Calculated properties

HSE06 gives N on O's site near the interface of amorphous Al2O3 on amorphous InGa3Zn2O8 (1.2 Å into the amorphous Al2O3 from interface 1, at a site bonded to 2 Al + 1 Ga) (remark: one site in one model; a metastable level; includes a wider rearrangement of the stack; not converged with the cell's size; an unsure charge correction; this method missed its lab check) an Et − Ev (+4/+3), a-InGa3Zn2O8 of 1.89 eV, an E_CBM(a-InGa3Zn2O8) − ε(+4/+3) of 0.97 eV, an Et − Ev (+4/+3), a-Al2O3 of 1.61 eV and an E_CBM(a-Al2O3) − ε(+4/+3) of 3.83 eV. TASK gives O vacancy with added N near the amorphous HfO2/amorphous InGa3Zn2O8 interface (distance from interface 1 into the amorphous InGa3Zn2O8: 1.4 Å) (remark: one site in one model; the glass itself may hold the carrier; the passivant doesn't stay bonded at the defect; the defect moves or rebonds away from this site; a nearby site is lower; a lower state of another sort isn't counted; includes a wider rearrangement of the stack; an unsure charge correction; its depth differs with its charge; the same calculation in HSE06 missed its lab check) an Et − Ev (+4/+3), a-InGa3Zn2O8 of 1.80 eV.